DFT results

Calculations on the reaction Al(NMe2)3* → Al vacancy + Al(NMe2)3(g) at a top Al atom (originally bonded to 5 F) on a-AlF3 (1.39 nm² cell) with rev-vdW-DF2//r2SCAN+rVV10 (remark: not checked against measurements; one site of one small amorphous model) yield an E_des(etch product) of 3.74 eV.